Simulation summary

LaCuN [P4/nmm, tetragonal]; PBEsol; formation energy: -0.74 eV/atom
HfNbS<sub>2</sub>Te<sub>2</sub> [P3m1, trigonal]; r2SCAN+rVV10; formation energy: -1.10 eV/atom
ThOHBr [R-3m, rhombohedral]; r2SCAN+D3(BJ); formation energy: -2.54 eV/atom
HfTiO [P3m1]; RPA@r2SCAN; formation energy: -1.83 eV/atom
Na<sub>2</sub>YScS<sub>4</sub> [P-3m1, trigonal]; PET-OMat-S (machine-learned potential); formation energy: -1.78 eV/atom
YCdCu [I4mm]; optB88-vdW; formation energy: -0.19 eV/atom
CdCu2GeTeSe3 [Cm]; HSE06; formation energy: -0.42 eV/atom
KFeF<sub>6</sub> [R-3m, rhombohedral]; r2SCAN; formation energy: -2.38 eV/atom
Na<sub>2</sub>PbSnCl<sub>6</sub> [R3, rhombohedral]; PBEsol; formation energy: -1.41 eV/atom
LaInGa [P3m1]; BEEF-vdW; formation energy: -0.54 eV/atom
La<sub>4</sub>NiIn<sub>3</sub> [Pmm2, orthorhombic]; WC (remark: doubtful: it includes the strain energy of another functional's geometry); formation energy: -0.33 eV/atom
BaSrPd<sub>2</sub>Si<sub>2</sub>Ge<sub>4</sub> [Amm2, orthorhombic]; SevenNet-0 (machine-learned potential); formation energy: -0.56 eV/atom
AgCuIn<sub>2</sub> [I4/mmm, tetragonal]; HSE06 (remark: doubtful: it includes the strain energy of another functional's geometry); formation energy: 0.05 eV/atom
HfPt<sub>2</sub>S<sub>2</sub>Se<sub>4</sub> [C2/m, monoclinic]; HSE06+D3(BJ); formation energy: -0.86 eV/atom
YAlF6 [Fm-3m]; r2SCAN; formation energy: -4.14 eV/atom
lithium orthothiophosphate [I-43m, cubic]; PET-MAD-S 1.6+D3(BJ) (machine-learned potential); formation energy: -1.11 eV/atom